DFT results

formula  symmetry  method  remark  highest optical phonon frequency at Γ [cm^-1]
AlMg2NaSe4  I-42m  r2SCAN  without LO-TO splitting  361
Co2Ga2Sn  P-3m1  HSE12  without LO-TO splitting  271
FeO6Pb2Ta  I4/m  PBEsol  not the ground state; without LO-TO splitting  787
PtReSe2Te2  P-3m1  rVV10  without LO-TO splitting  207